1. Mg2ScGa3O8 in Cm, +1.5% biaxial strain in the (001) plane, other dimensions held: DFT-LDA electron effective mass 0.28 m_e
2. SrCaC2O6 in Pmc21: DFT (PBEsol) electron effective mass 1.04 m_e